Calculated properties

Calculations on tetragonal ScTiNi2Sn [#127] with r2SCAN yield a calculated density of 6.88 g cm⁻³, an E_coh of 4.82 eV atom⁻¹ and a DOS(E_F) of 0.548 per eV per atom. Calculations on hexagonal Pr2O3 with r2SCAN (remark: 4f levels left out) yield a computed minimum vertical gap between the valence and conduction bands of 4.49 eV. Calculations on tetragonal FeNi2Ir [#123] with PBE yield a max. atomic moment of 2.89 Bohr magnetons, a μ_0M of 1.13 T, a magnitude of the spin polarisation P at the Fermi energy of 10 % and a ferromagnetic stabilization energy relative to the lowest competing magnetic order of 12 meV per magnetic atom. With r2SCAN+U, we obtain for perovskite MnVO3 [#62] a calculated density of 5.11 g cm⁻³ and an energy relative to the most stable decomposition products of 57 meV per atom. Calculations on hexagonal Cs3AuO [#194] with r2SCAN+rVV10 yield an E_f of -0.9 eV atom⁻¹. Calculations on cubic NaLiBa2F6 [#225] with PBE yield a computed energy band gap of 6.4 eV. With r2SCAN, we obtain for monoclinic Zr2Mn3Fe [#5] a magnetic moment of 0.0 μ_B/atom. With a test of r2SCAN's magnetic order (no splitting calculated), we obtain for tetragonal Sr2MgIrO6 [#87] an average altermagnetic spin splitting (HSE06) of 0.000 eV.